Simulation summary

compound & system & method & remark & result \\
\hline
gas-phase dissociation GeH3(OMe)⁻ → GeH3 + OCH3⁻ & - & ωB97M-V//ωB97X-D3(BJ) & not checked against measurements; the ion is at best metastable & E_diss at 0 K 1.50 eV \\
bare Mo(110) & Cl atom (bonded to H, and to Mo of the surface) of intact adsorbed HCl, coverage 0.89 per nm² & PBEsol ΔSCF on r2SCAN+rVV10 geometries & not checked against measurements; at best metastable, as a reacted form is lower & BE(Cl 2p3/2) + Φ(adsorbate-free surface) − BE(Cl 2p3/2, Cl bonded to H in HCl gas) -1.99 eV \\